Calculated properties

Within r²SCAN+rVV10, francium europium bromide (Fr₂EuBr₄) (space group I4/mmm) is found to have an EFG V_zz (Fr) of -5.90 ×10²¹ V/m², an electric field gradient asymmetry η at the francium nucleus of 0.00, an EFG V_zz (Eu) of -1.79 ×10²¹ V/m², an electric field gradient asymmetry η at the europium nucleus of 0.00, a size of the Eu NMR quadrupolar coupling C_Q of 39.2 MHz and a Eu NQR frequency ν_NQR (highest line) of 11.7 MHz.

magnesium cadmium zinc sulfide (Mg₂CdZn₂S₅) (space group I-4m2) was studied in r²SCAN, where its EFG V_zz (Mg) equals -0.20 ×10²¹ V/m², its electric field gradient asymmetry η at the magnesium nucleus equals 0.71, its size of the Mg NMR quadrupolar coupling C_Q equals 0.965 MHz, its Mg NQR frequency ν_NQR (highest line) equals 0.268 MHz, its EFG V_zz (Cd) equals -4.12 ×10²¹ V/m² and its electric field gradient asymmetry η at the cadmium nucleus equals 0.00.

MgZnO2 (space group P3m1) was studied in r²SCAN, where its EFG V_zz (Mg) equals 1.71 ×10²¹ V/m², its electric field gradient asymmetry η at the magnesium nucleus equals 0.00, its size of the Mg NMR quadrupolar coupling C_Q equals 8.21 MHz, its Mg NQR frequency ν_NQR (highest line) equals 2.46 MHz, its EFG V_zz (Zn) equals -8.23 ×10²¹ V/m² and its electric field gradient asymmetry η at the zinc nucleus equals 0.00.

Within r²SCAN, molybdenum manganese phosphide (MoMnP) (space group Pnma) is found to have an EFG V_zz (Mo) of -5.24 ×10²¹ V/m², an electric field gradient asymmetry η at the molybdenum nucleus of 0.31, a size of the Mo NMR quadrupolar coupling C_Q of 2.79 MHz, a Mo NQR frequency ν_NQR (highest line) of 0.820 MHz, an EFG V_zz (Mn) of -2.30 ×10²¹ V/m² and an electric field gradient asymmetry η at the manganese nucleus of 0.50.

HfZrNiSi2 (space group C2/m) was studied in r²SCAN, where its EFG V_zz (Hf) equals -5.16 ×10²¹ V/m², its electric field gradient asymmetry η at the hafnium nucleus equals 0.77, its size of the Hf NMR quadrupolar coupling C_Q equals 420 MHz, its Hf NQR frequency ν_NQR (highest line) equals 84.4 MHz, its EFG V_zz (Zr) equals 3.78 ×10²¹ V/m² and its electric field gradient asymmetry η at the zirconium nucleus equals 0.59.

FrMnHP₃O₁₀ (space group C2) was studied in r²SCAN+U, where its EFG V_zz (H) equals 0.55 ×10²¹ V/m², its electric field gradient asymmetry η at the hydrogen nucleus equals 0.13, its size of the H NMR quadrupolar coupling C_Q equals 0.038 MHz and its H NQR frequency ν_NQR (highest line) equals 0.030 MHz.

Within r²SCAN, Ta12WO33 (space group C2) is found to have an EFG V_zz (W) of 19.0 ×10²¹ V/m² and an electric field gradient asymmetry η at the tungsten nucleus of 0.21.

lanthanum copper silicide (La₂Cu₂Si₃) (space group Cmcm) was studied in r²SCAN, where its EFG V_zz (Cu) equals -1.45 ×10²¹ V/m², its electric field gradient asymmetry η at the copper nucleus equals 0.18, its size of the Cu NMR quadrupolar coupling C_Q equals 7.70 MHz and its Cu NQR frequency ν_NQR (highest line) equals 3.87 MHz.

thallium copper osmium chloride (TlCu₂OsCl₈) (space group P-1) was studied in r²SCAN+U+rVV10, where its EFG V_zz (Tl) equals -9.87 ×10²¹ V/m², its electric field gradient asymmetry η at the thallium nucleus equals 0.32, its EFG V_zz (Cu) equals -3.20 ×10²¹ V/m², its electric field gradient asymmetry η at the copper nucleus equals 0.42, its size of the Cu NMR quadrupolar coupling C_Q equals 17.0 MHz and its Cu NQR frequency ν_NQR (highest line) equals 8.76 MHz.

Within r²SCAN+rVV10, Ba₂TeS (space group R3m) is found to have an EFG V_zz (Te) of 3.69 ×10²¹ V/m², an electric field gradient asymmetry η at the tellurium nucleus of 0.00, an EFG V_zz (S) of -1.03 ×10²¹ V/m², an electric field gradient asymmetry η at the sulfur nucleus of 0.00, a size of the S NMR quadrupolar coupling C_Q of 1.73 MHz and a S NQR frequency ν_NQR (highest line) of 0.866 MHz.

Within r²SCAN, intermetallic Lu₁₃Ni₆In (space group R-3m) is found to have an EFG V_zz (Ni) of 5.95 ×10²¹ V/m², an electric field gradient asymmetry η at the nickel nucleus of 0.02, a size of the Ni NMR quadrupolar coupling C_Q of 23.3 MHz, a Ni NQR frequency ν_NQR (highest line) of 11.6 MHz, an EFG V_zz (In) of -1.24 ×10²¹ V/m² and an electric field gradient asymmetry η at the indium nucleus of 0.00.

CsNaWF6 (space group P-31c) was studied in r²SCAN+U, where its EFG V_zz (Cs) equals -8.62 ×10²¹ V/m², its electric field gradient asymmetry η at the cesium nucleus equals 0.00, its size of the Cs NMR quadrupolar coupling C_Q equals 0.715 MHz, its Cs NQR frequency ν_NQR (highest line) equals 0.153 MHz, its EFG V_zz (Na) equals 0.41 ×10²¹ V/m² and its electric field gradient asymmetry η at the sodium nucleus equals 0.00.

Within r²SCAN, nickel zinc antimonide (NiZnSb₂) (space group P-3m1) is found to have an EFG V_zz (Ni) of -1.30 ×10²¹ V/m², an electric field gradient asymmetry η at the nickel nucleus of 0.00, a size of the Ni NMR quadrupolar coupling C_Q of 5.09 MHz, a Ni NQR frequency ν_NQR (highest line) of 2.55 MHz, an EFG V_zz (Zn) of -5.13 ×10²¹ V/m² and an electric field gradient asymmetry η at the zinc nucleus of 0.00.

rubidium niobium chloride (Rb₂NbCl₆) (space group I4/mmm) was studied in r²SCAN+rVV10, where its EFG V_zz (Rb) equals -0.83 ×10²¹ V/m², its electric field gradient asymmetry η at the rubidium nucleus equals 0.00, its size of the Rb NMR quadrupolar coupling C_Q equals 2.66 MHz, its Rb NQR frequency ν_NQR (highest line) equals 1.33 MHz, its EFG V_zz (Nb) equals 11.4 ×10²¹ V/m² and its electric field gradient asymmetry η at the niobium nucleus equals 0.00.

AgScP₂O₇ (space group C2) was studied in r²SCAN, where its EFG V_zz (Ag) equals 11.6 ×10²¹ V/m², its electric field gradient asymmetry η at the silver nucleus equals 0.34, its EFG V_zz (Sc) equals 0.63 ×10²¹ V/m², its electric field gradient asymmetry η at the scandium nucleus equals 0.67, its size of the Sc NMR quadrupolar coupling C_Q equals 3.33 MHz and its Sc NQR frequency ν_NQR (highest line) equals 0.679 MHz.

Within r²SCAN, calcium zirconium tin nitride (Ca₃Zr₂SnN₆) (space group C2/m) is found to have an EFG V_zz (Zr) of 2.31 ×10²¹ V/m², an electric field gradient asymmetry η at the zirconium nucleus of 0.07, a size of the Zr NMR quadrupolar coupling C_Q of 9.83 MHz, a Zr NQR frequency ν_NQR (highest line) of 2.95 MHz, an EFG V_zz (Sn) of -0.72 ×10²¹ V/m² and an electric field gradient asymmetry η at the tin nucleus of 0.31.